DFT results

Hg2Zn4S3Te3 (space group P3m1) was studied in LAK (remark: doubtful: it includes the strain energy of another functional's geometry), where its formation enthalpy equals -0.48 eV/atom.
Within LDA, TlLiCu2Br4 (space group I222) (remark: doubtful) is found to have an electron band mass of 0.94 mₑ.